Computed values

Zr₄TiSiSb₂ [I4/mcm, No. 140] by r2SCAN => elastic shear modulus 66 GPa, Young's modulus (Y) 170 GPa
Sc2ZrTe4 [C2/m] by r2SCAN => elastic shear modulus 32 GPa, Young's modulus (Y) 79 GPa
Ti-Cd compound TiCd₅ [Cmmm, No. 65] by r2SCAN => elastic shear modulus 30 GPa, Young's modulus (Y) 78 GPa
manganese nickel arsenide MnNi₆As [P4/mmm, No. 123] by r2SCAN => elastic shear modulus 88 GPa, Young's modulus (Y) 229 GPa
NaSbI₄ [C2/m, No. 12] by r2SCAN+rVV10 => elastic shear modulus 7 GPa, Young's modulus (Y) 18 GPa
La-Mg-Al compound LaMgAl₄ [P6/mmm, No. 191] by r2SCAN => elastic shear modulus 40 GPa, Young's modulus (Y) 100 GPa
Ba₅Sb₂O₂ [P4/mmm, No. 123] by r2SCAN => elastic shear modulus 17 GPa, Young's modulus (Y) 44 GPa
niobium sulfide Nb₂S [P4/nmm, No. 129] by r2SCAN+rVV10 => elastic shear modulus 61 GPa, Young's modulus (Y) 151 GPa
Ti-Ni-Zn compound TiNi₆Zn₅ [Cmmm, No. 65] by r2SCAN => elastic shear modulus 68 GPa, Young's modulus (Y) 181 GPa
Zr-Ni-Al compound Zr₆NiAl₂ [P6̄2m, No. 189] by r2SCAN => elastic shear modulus 56 GPa, Young's modulus (Y) 144 GPa
Sc-Nb-Ru compound ScNbRu₂ [Fm3̄m, No. 225] by r2SCAN => elastic shear modulus 100 GPa, Young's modulus (Y) 257 GPa
lithium neodymium ruthenium oxide LiNd₂RuO₆ [P2₁/c, No. 14] by r2SCAN => elastic shear modulus 62 GPa, Young's modulus (Y) 160 GPa
magnesium cadmium selenide MgCd₂Se₃ [Cc, No. 9] by r2SCAN+rVV10 => elastic shear modulus 15 GPa, Young's modulus (Y) 42 GPa
hafnium tungsten selenide HfW₁₇Se₃₆ [P6̄m2, No. 187] by r2SCAN+rVV10 => elastic shear modulus 36 GPa, Young's modulus (Y) 88 GPa
ordered Mg₀.₁₂₅Zn₀.₈₇₅Se [F4̄3m, No. 216] by r2SCAN => elastic shear modulus 28 GPa, Young's modulus (Y) 72 GPa
Ag2MgGeTe4 [I-4] by r2SCAN+rVV10 => elastic shear modulus 13 GPa, Young's modulus (Y) 36 GPa